With r2SCAN+rVV10, we obtain for a free-standing (111) film of 5 cation layers cut from monoclinic (P21/c) Hf0.5Zr0.5O2 (Hf and Zr in alternate planes, with 1 × (O replaced by 2 F) on each face per 49 Å² cell) (remark: the same calculation in HSE06 missed its lab check; the k-mesh can miss a band edge) an ionisation energy (from the bulk band edge, face with the higher vacuum level) of 7.98 eV and an ionisation energy (from the bulk band edge, face with the lower vacuum level) of 7.96 eV. Calculations on an antipolar Pbca ZrO2 (100) slab in vacuum (6 cation layers) (indexed on a 10.1 × 5.3 × 5.1 Å cell, with 2 × (O replaced by 2 F) on each face per 27 Å² cell) with one-shot HSE06 on r2SCAN+rVV10 orbitals and geometries (remark: not checked against measurements; the k-mesh can miss a band edge) yield an ionisation energy (mean of both faces) of 8.59 eV, an electron affinity (mean of both faces) of 3.18 eV and a computed band gap (counting any surface states) of 5.41 eV. Calculations on a free-standing (110) film of 11 cation layers cut from zinc blende (F-43m) ZnO (indexed on a 4.5 × 4.5 × 4.5 Å cell, bare) with one-shot HSE06 on r2SCAN+rVV10 orbitals and geometries (remark: not checked against measurements; the k-mesh can miss a band edge) yield an ionisation energy (mean of both faces) of 7.20 eV, an electron affinity (mean of both faces) of 4.60 eV and a computed band gap (counting any surface states) of 2.59 eV. Calculations on a freestanding (111)-oriented HfO2 thin film 5 cation layers thick, cut from the ferroelectric orthorhombic Pca2_1 phase (polar axis c, bare) with one-shot HSE06 on r2SCAN+rVV10 orbitals and geometries (remark: not checked against measurements; the k-mesh can miss a band edge) yield an ionisation energy (polarization's positive face) of 5.76 eV, an ionisation energy (polarization's negative face) of 7.99 eV, an electron affinity (polarization's positive face) of 1.77 eV, an electron affinity (polarization's negative face) of 4.00 eV and a computed band gap (counting any surface states) of 3.99 eV. Calculations on a free-standing (0001) film of 4 cation layers cut from α (corundum, R-3c) Al2O3 (indexed on a 4.8 × 4.8 × 13.0 Å cell, bare) with one-shot HSE06 on r2SCAN+rVV10 orbitals and geometries (remark: not checked against measurements; the k-mesh can miss a band edge) yield an ionisation energy (mean of both faces) of 7.50 eV, an electron affinity (mean of both faces) of 1.27 eV and a computed band gap (counting any surface states) of 6.23 eV. With r2SCAN+rVV10, we obtain for a free-standing (001) film of 6 cation layers cut from polar orthorhombic (Pca21) HfO2 (polar axis c, 1×2 cell, with 2 × (OH⁻ added on the positive face and H⁺ added on the negative face), doped with 1 La for Hf and 1 F for O per 52 Å² cell, dopants in the outermost cation layer at the polarization's negative face) (remark: not checked against measurements; sensitive to the arrangement of H; the k-mesh can miss a band edge) an ionisation energy (polarization's positive face) of 6.90 eV, an ionisation energy (polarization's negative face) of 5.59 eV, an electron affinity (polarization's positive face) of 2.54 eV, an electron affinity (polarization's negative face) of 1.23 eV and a computed band gap (counting any surface states) of 4.36 eV. With r2SCAN+rVV10, we obtain for a free-standing (100) film of 6 cation layers cut from β (C2/m) Ga2O3 (indexed on a 12.2 × 3.0 × 5.8 Å cell, 2×1 cell, with 2 HCl taken up on each face per 35 Å² cell) (remark: not checked against measurements; sensitive to the arrangement of H; the k-mesh can miss a band edge) an ionisation energy (mean of both faces) of 7.65 eV, an electron affinity (mean of both faces) of 4.69 eV and a computed band gap (counting any surface states) of 2.96 eV. Calculations on a free-standing (100)-cut membrane of rutile-structured TiO2 (P42/mnm) comprising 6 cationic layers (2×2 cell, with 1 NH3 taken up on each face per 54 Å² cell) with r2SCAN+rVV10 (remark: the same calculation in HSE06 missed its lab check; sensitive to the arrangement of H; the k-mesh can miss a band edge) yield an ionisation energy (from the bulk band edge, mean of both faces) of 6.47 eV.